Q: What does r²SCAN give for the point defect Fe_{i} in alpha-quartz O2Si [P3_221] (net spin 4 μB at charge 0 and 3 μB at charge -1) (remark: the spin is unsure)?
A: The mass-weighted displacement ΔQ between charge states 0 and -1 is 10.94 amu^½ Å and the maximum displacement of any atom between the q = 0 and q = -1 geometries is 1.48 Å.

Q: What does scalar-relativistic r2SCAN give for a two-atom system of uncharged Rb and La in free space (lowest electronic state found, relative to the separate atoms) (remark: not checked against measurements)?
A: The interaction potential at an internuclear distance of 0.8 Å is 604.8 eV, the interaction potential at an internuclear distance of 0.9 Å is 389.8 eV and the interaction potential at an internuclear distance of 1 Å is 262.4 eV.

Q: What does r2SCAN molecular dynamics give for the recoil ejection of S from the surface of bare zinc-blende ZnS(110) (kick along the outward normal to the S atom, which has 3 S-Zn bonds to the surface and lies 0.01 Å below the highest atom, 1.22 nm² cell at 0 K, one trajectory after a recoil of 7.819 eV)?
A: The restoring force on S at 7.97 fs is 2.63 eV/Å, the restoring force on S at 16.72 fs is 3.70 eV/Å, the restoring force on S at 25.25 fs is 3.67 eV/Å, the restoring force on S at 38.03 fs is 2.32 eV/Å, the restoring force on S at 54.18 fs is 1.26 eV/Å and the restoring force on S at 77.17 fs is 0.83 eV/Å.

Task: estimate the r2SCAN ΔSCF result for a Ga atom (neighbours O at 1.86, 1.87 and 1.88 Å; H at 1.57 Å; nearest metal Zn at 3.14 Å; 1.57 Å from the defect) at interstitial H (charge -1; as H on metal; nearest metals Ga at 1.6 Å, Ga at 2.4 Å, Zn at 2.5 Å, Zn at 3.0 Å and In at 3.5 Å) in non-crystalline In–Ga–Zn oxide with [In]:[Ga]:[Zn] = 2:2:1 (remark: not checked against measurements; a learned potential made the glass; usually not the lowest form at this charge; includes a lasting rearrangement of the glass; without the cell's charged background, about 0.2 eV higher per unit of positive charge).
Answer: Ga 2p core-level shift (CLS) from the mean Ga binding energy in the pristine film 0.32 eV

Q: What does LAK on r2SCAN geometries give for an O atom (bonded to 2 Ga and 1 Zn; 2.95 Å from the defect) at interstitial H (charge -1; as H on metal; nearest metals Ga at 1.6 Å, Ga at 2.0 Å, Zn at 2.6 Å, Zn at 3.1 Å and In at 3.3 Å) in non-crystalline In–Ga–Zn oxide with [In]:[Ga]:[Zn] = 2:1:3 (remark: such values missed their lab check; a learned potential made the glass; usually not the lowest form at this charge)?
A: The ¹⁷O quadrupolar coupling constant C_Q is 3.99 MHz.

Task: estimate the ωB97M-V/SMD//B3LYP-D4 with no outer waters result for the displacement of 4 H2O from [Zn(H2O)6]²⁺(aq) by C3H5NO2S²⁻(aq) to form [Zn(C3H5NO2S)(H2O)2](aq) (ligand, in any protonation state: L-cysteinate) (remark: this method missed its lab check; the method's mean absolute error on like measurements is 8.1 log units).
Answer: log10 of the complex formation constant at 25 °C 26.8 and standard Gibbs free energy of reaction at 25 °C -153.0 kJ mol⁻¹

Task: estimate the harmonic transition-state theory on optB88-vdW//rev-vdW-DF2 result for the reaction iPr-amd* → CH3CH(CH3)NCCH3* + CH3CH(CH3)N* on Al-terminated θ-CuAl2(001) (iPr-amd: N,N'-diisopropylacetamidinate) (remark: the same calculation in rev-vdW-DF2 missed its lab check on barriers).
Answer: log10(k_1/s⁻¹), forward step, T = 200 °C 9.9, log10(k_1/s⁻¹), forward step, T = 300 °C 10.3, log10(k_1/s⁻¹), forward step, T = 400 °C 10.6 and log₁₀(k_−1/s⁻¹), reverse step, per site with θ = 1 for each reacting adsorbate, T = 300 °C -0.3

Task: estimate the HSE06 ΔSCF result for an Al atom (bonded to 4 O at 1.75 to 1.96 Å and 1 As at 2.53 Å; 1.7 Å into the amorphous Al2O3 from the interface) in a stack of Al2O3/In0.5Ga0.5As(110) stack (remark: atoms' shifts narrowly missed their lab check; one small model of the interface; the alloy is an ordered stand-in; the frozen core made Al's shifts 12% off in test molecules).
Answer: Al 2p CLS vs. mean BE inside a-Al2O3 -0.80 eV

Q: What does harmonic transition-state theory on r2SCAN+rVV10//rev-vdW-DF2 give for the reaction CH3C(CH)OH* → CH3C(C)OH* + H* on Cu(111) (remark: the same calculation in rev-vdW-DF2 missed its lab check on barriers)?
A: The log10(k_1/s⁻¹), forward step, T = 200 °C is 4.6, the log10(k_1/s⁻¹), forward step, T = 300 °C is 6.1, the log10(k_1/s⁻¹), forward step, T = 400 °C is 7.1 and the log₁₀(k_−1/s⁻¹), reverse step, per site with θ = 1 for each reacting adsorbate, T = 300 °C is 6.9.

Q: What does ωB97X-D3(BJ) give for gaseous HfF4(OH2)⁺ (doublet, in loosely held pieces, cation of: aquatetrafluorohafnium) (remark: DFT may falsely share the charge between the ion's pieces)?
A: The charge on the Hf atom from Hirshfeld population analysis (HPA) is 1.19 e, the minimum Hirshfeld charge on a single F atom is -0.22 e, the maximum Hirshfeld partial charge among the F atoms is -0.14 e, the Hirshfeld spin population on the Hf atom is 0.00 and the spin population (Hirshfeld) of each fluorine atom is 0.00.

Q: What does r2SCAN+rVV10 give for tetragonal ZrO2 in P42/nmc with Ca at 3.12% of the cation sites, compensating O vacancies at 1.56% and non-compensating O vacancies at 1.56% of the O sites (stress-free, one quasi-random Zr31CaO62 cell) (remark: not checked against measurements)?
A: The ε_∞ (mean) is 5.26.

Task: estimate the r²SCAN result for an O atom (bonded to 1 In, 1 Ga and 1 Zn; 3.11 Å from the defect) at an O vacancy (charge 0; the missing O was bonded to 1 In, 1 Ga and 1 Zn; nearest metals Zn at 1.6 Å, Ga at 1.8 Å, In at 2.5 Å, Zn at 2.6 Å and In at 3.1 Å) in InGaZnO4 (amorphous, low density, 5.24 g/cm³) (remark: not checked against measurements; a learned potential made the glass; with the core hole its sign may differ).
Answer: initial-state chemical shift of the O 1s binding energy from its mean in the defect-free film 0.25 eV and initial-state O 1s core-level shift (CLS) from the same atom's binding energy in the pristine structure -0.14 eV

Q: What does ωB97X-D3(BJ) give for the transition state of the gas-phase oxidative addition Pt(CH3)2(CO) + H2 → PtH2(CH3)2(CO) (triplet path, step 1 of 2)?
A: The modulus of the imaginary frequency ω‡ is 145 cm⁻¹, the Hirshfeld group charge Q of the atoms originating from the first reactant is -0.04 e and the net spin population on the first reactant fragment is 1.95.

Q: What does scalar-relativistic ωB97M-V give for an isolated pair of neutral N and Sb atoms (lowest electronic state found, relative to the separate atoms) (remark: not checked against measurements)?
A: The interaction potential at an internuclear distance of 0.45 Å is 1015.7 eV, the interaction potential at an internuclear distance of 0.5 Å is 753.9 eV, the interaction potential at an internuclear distance of 0.6 Å is 425.8 eV, the interaction potential at an internuclear distance of 0.7 Å is 251.3 eV, the interaction potential at an internuclear distance of 0.8 Å is 155.0 eV and the interaction potential at an internuclear distance of 0.9 Å is 98.84 eV.

Q: What does r2SCAN+rVV10 give for the point defect Cu_{i} in GaSb (remark: the guest may have taken a host atom's site)?
A: The distance between Cu and its nearest neighbor Ga in the -1 charge state is 2.41 Å.

Q: What does HSE06 on r2SCAN geometries give for an O atom (bonded to 3 In and 1 Ga; 2.73 Å from the defect) at an O vacancy (charge 0; the missing O was bonded to 3 In and 1 Ga; nearest metals Ga at 1.5 Å, In at 1.8 Å, In at 2.3 Å, In at 2.8 Å and In at 3.8 Å) in amorphous In-Ga-Zn oxide (In:Ga:Zn = 4:1:1) (remark: such values missed their lab check; a learned potential made the glass; the sign means little, as η is near 1)?
A: The ¹⁷O quadrupolar coupling constant C_Q is 3.17 MHz.